We ran DD-r²SCAN on W on Ge's site in diamond-cubic Ge in Fd-3m (net spin 2 μB at charge 0 and 1 μB at charge -1) (remark: the spin is unsure; such values missed their lab check) and found that its full width at half maximum of the emission band at 0 K for hole capture at charge -1 is 0.08 eV. We ran r2SCAN on the (Sn_Hf + C_O) complex in monoclinic HfO2 (on the O site with 4 Hf neighbours at a mean 2.20 Å, net spin 2 μB at charge 0 and 1 μB at charge -1, in a metastable form at charge 0) (remark: one charge is never the lowest (negative U); the host also self-traps holes; such values missed their lab check) and found that its full width at half maximum of the emission band at 0 K for hole capture at charge -1 is 0.47 eV. We ran DD-r²SCAN on Ir_Al in wurtzite AlN (net spin 2 μB at charge 0 and 3 μB at charge -1) (remark: such values missed their lab check) and found that its PL FWHM (0 K, electron capture, initial charge 0) is 0.47 eV and its full width at half maximum of the emission band at 0 K for hole capture at charge -1 is 0.44 eV. We ran DD-r²SCAN on the (V_As + B_Ga) complex in ZB GaAs (net spin 0 μB at charge +1 and 1 μB at charge 0, in a metastable form at charge 0) (remark: such values missed their lab check) and found that its PL FWHM (0 K, electron capture, initial charge +1) is 0.12 eV and its full width at half maximum of the emission band at 0 K for hole capture at charge 0 is 0.18 eV.